Within spline MEAM (force field), a neutral single vacancy (VMo) in molybdenum in Im-3m, #229 (54 atoms per supercell, pure elements as reference) is found to have a defect formation enthalpy ΔHf of 2.99 eV. Experimentally, Mo (bcc, Im-3m) has a vacancy formation energy of 3.2 eV (quenching).
Within BLYP, a Zn substitutional on Ga (ZnGa) (site 3 of 4) in ordered In0.2Ga0.8Sb in Cm, #8 (x_Zn = 12.5%) is found to have a theoretical energy separation between the highest filled and lowest empty states of 0.000 eV.
Sn2Si5C in P-42m, #111 was studied in PBEsol, where its theoretical Eg equals 0.00 eV.
Within r²SCAN, a sheet of NbW2S6 is found to have a N(E) within ~0.4 eV of EF of 0.297 states/eV per atom.
gallium arsenide(0001) in R-3m, #166 (20.0 Å thick) was studied in WC, where its WF equals 4.27 eV. Experiment gives GaAs (zincblende, F-43m) a work function of 4.7 eV (300 K).
Within r²SCAN, ordered Ta0.5Nb0.5Ru(110) in P4/mmm, #123 (10.7 Å thick) is found to have a mean nearest-neighbour distance of 2.649 Å, a slab thickness between the outermost nuclei of 8.872 Å and a minimum nearest-neighbour distance of 2.546 Å.
magnesium metasilicate(001) in C2/m, #12 (5.6 Å thick) was studied in PBE+D3(BJ), where its E_vac − E_VBM equals 6.55 eV.
Within B3LYP, the neutral Sn vacancy (VSn) in SnSi2O6 in C2, #5 (36-site supercell) is found to have a theoretical energy separation between the highest filled and lowest empty states of 3.141 eV, a total magnetic moment per cell of 4 μ_B and a highest spin moment of any atom of 0.730 μ_B.